Calculated properties

[r²SCAN+rVV10] Fe₄VTi₃ in P4/mmm (remark: doubtful): near-Fermi-level density of states (DOS, window half-width ≈ 0.4 eV) = 0.646 states/eV per atom, DOS spin polarization near EF = -0.94 %, largest local magnetic moment (spin contribution) = 2.292 Bohr magnetons
[DFT-HSE06] HgSn₃Pb₂Te₆ in P1̄, neutral tin vacancy (site 1 of 2), 36-atom simulation cell: near-Fermi-level density of states (DOS, window half-width ≈ 0.4 eV) = 0.315 states/eV per atom
[optPBE-vdW] Zr4WZn3 in P4/mmm, Al substituting for Zn (next to 1 W, 5 Zn and 8 Zr), 1 in 12: near-Fermi-level density of states (DOS, window half-width ≈ 0.4 eV) = 0.696 states/eV per atom
[rev-vdW-DF2] Ag₆YMg in C2/m, tantalum dopant on an yttrium site, on 1 of 4 sublattice sites: near-Fermi-level density of states (DOS, window half-width ≈ 0.4 eV) = 0.365 states/eV per atom